DFT-PBEsol gives the Σ35 (513)[11-2] symmetric tilt grain boundary in bcc Mo (remark: not checked against measurements) a work of separation of the interface of 4.70 J/m². r2SCAN+rVV10 predicts that a surface Si atom (bonded to 3 Si, and to Ru of the adsorbate; 1.3 Å below the adsorbate-free surface's top heavy atom; one of 2 alike) beside the adsorbed product of the step Si-H* + RuCp2 → Si-Ru(C5H5)* + CpH on H-terminated Si(100)-(2×1) (one H per dimer atom) (surface coverage 0.85 nm⁻²) (remark: the product may have lower forms) has a minimum Si–Si bond length of 2.28 angstrom, a longest Si-Si bond distance of 2.35 angstrom and a substrate–adsorbate bond distance d(Si–Ru) of 2.46 angstrom. ωB97X-D3(BJ) predicts that gaseous SiMe(OEt)⁺ (doublet, cation of: ethoxo(methyl)silicon) has a zero point energy (ZPE) of 2.928 eV. RPBE on rescaled r2SCAN geometries predicts that a free-standing 1.11 nm thick (111) film of Ir (Fm-3m) (5 atomic layers, with 7.8 Cl atoms/nm² adsorbed in an ordered layer on the top face) has an electronic density of states D(EF) per atom of the conducting material of 1.22 states/(eV atom). B2GP-PLYP-D3(BJ)//ωB97X-D3(BJ) gives the gas-phase dissociative ionization e⁻ + WF6(NMe3) → WF6 + NMe3⁺ + 2 e⁻ (remark: not checked against measurements) a thermochemical reaction threshold ΔE(0 K) of 8.22 eV. HSE06-D3//r2SCAN+rVV10 predicts that ZnMe2 adsorbed on hydroxylated wurtzite ZnO(10-10), with 3.0 terminal OH, 3.0 bridging OH and 3.0 H2O per nm² (adsorbed as the whole molecule, 0.75 per square nanometre) (remark: not checked against measurements) has an adsorption energy (negative if bound) of -0.57 eV. r2SCAN+rVV10 gives an isolated slab with 6 metal-atom layers built from bulk P21/c Hf₀.₅Zr₀.₅O₂ in the (010) orientation (layer-by-layer Hf/Zr alternation, 1 O per surface exchanged for Cl (2 Cl per O) in a 27 Å² cell) (remark: the same calculation in HSE06 missed its lab check; the k-mesh can miss a band edge) a depth of the bulk valence band maximum below the higher of the two surface vacuum levels of 8.56 eV and an ionization energy (IE) from the bulk VBM to the lower of the two faces' vacuum levels of 8.16 eV. DFT (LDA) predicts that polar orthorhombic (Pca21) HfO2 with Sm on 6.25% of the cation sites and compensating vacancies on 1.56% of the O sites (stress-free, one quasi-random Hf30Sm2O63 cell, single domain, axis 1 the long one and 3 along the polarization as counted from fluorite) (remark: not checked against measurements) has an elastic stiffness C11 of 400 GPa, an elastic stiffness C22 of 392 GPa, an elastic stiffness C33 of 381 GPa, an elastic stiffness C23 of 133 GPa, an elastic stiffness C13 of 131 GPa and an elastic stiffness C12 of 164 GPa. DFT (LDA) predicts that polar orthorhombic (Pca21) Hf₀.₅Zr₀.₅O₂ with Sc on 12.5% of the cation sites and Nb on 12.5% of the cation sites (fully relaxed Hf₁₂Zr₁₂Sc₄Nb₄O₆₄ supercell, one special quasi-random structure) (remark: not checked against measurements) has an a lattice parameter of 5.177 angstrom, a b lattice parameter of 4.966 angstrom and a unit-cell dimension along the c axis of 4.991 angstrom. r2SCAN+rVV10 gives the band of the antisymmetric C-H stretch of CH3 bonded to C (6 modes per cell) at the reacting site after the step Hf(NEtMe)4 → Hf(NEtMe)3* + NEtMe* on bare (0001) surface of β-Si₃N₄ (slab model with a cell area of 1.5 nm²) (remark: the product may have lower forms) an average interatomic distance in the bonds that stretch of 1.093 angstrom and an axial component of the bond's Cartesian interatomic force constant of 29.9 eV/Å². PBEsol + Boltzmann transport with a constant mean free path gives Au₂Nb₃ (I4/mmm) (crystal structure from r2SCAN) (remark: not checked against measurements) a transverse orbital magnetoresistance Δρ/ρ at Bλ = 100 T nm (averaged over three axes) of 1.8 %, a transverse orbital magnetoresistance Δρ/ρ at Bλ = 1000 T nm (averaged over three axes) of 44 %, a longitudinal orbital MR (three-axis average, field × mean free path = 100 T nm) of 0.98 % and a longitudinal orbital MR (three-axis average, field × mean free path = 1000 T nm) of 24 %. rev-vdW-DF2 predicts that cyclo[C(CH2CH3)(SiH3)CHCHCHCH] adsorbed on Ni/Si-terminated NiSi(010) (axes b < a < c) has a minimum bond length from adsorbed-species silicon to surface nickel of 2.30 angstrom, a minimum bond length from adsorbed-species hydrogen to surface nickel of 1.58 angstrom, a minimum bond length from adsorbed-species carbon to surface silicon of 1.93 angstrom, a minimum bond length from adsorbed-species carbon to surface nickel of 2.14 angstrom, a length of the longest C-C bond within the adsorbed species of 1.56 angstrom and a C–Si bond distance in the adsorbate of 1.92 angstrom. DFT (LDA) gives monoclinic (P21/c) Hf0.5Zr0.5O2 with C on 3.12% of the cation sites (stress-free, one quasi-random Zr16Hf15CO64 cell) (remark: not checked against measurements) a theoretical bandgap (counting any defect levels) of 3.65 eV. CCSD(T)//PBE0-D3(BJ) predicts that the gas-phase reaction PH2(NMe2) → PH + HNMe2 (remark: not checked against measurements) has a reaction enthalpy change, ΔH_rxn (298 K) of 202.3 kJ mol⁻¹. BEEF-vdW on rev-vdW-DF2 geometries predicts that an ordered monolayer of the alcohol C4H10O (R-OH → RO* + H*, R = butyl, H* on a surface anion) on pristine (111) face of Cu₂O (surface density 4.84 molecules per nm², 3 in each cell) (remark: not checked against measurements; a non-stoichiometric surface may be more stable; not every molecule is bonded to the surface; protons moved, so the layer isn't quite the equation's product; includes a rearrangement of the surface) has an average reaction energy per adsorbate (uncoated surface and gas as reference, negative = favourable) of -0.99 eV. r2SCAN ΔSCF on r2SCAN+rVV10 geometries predicts that a Cl atom (bonded to Ge of the surface) of reacted BCl3 (split into BCl2 (on Ge) and Cl (on Ge)) on bare Ge(100) in the p(2×2) buckled-dimer reconstruction (surface coverage 0.78 nm⁻²) (remark: its lab check passed, but had no case like this; other products may be lower) has a Cl 2p3/2 BE (vs. E_vac of the adsorbate-free surface, one-point calibration to experiment) of 203.08 eV.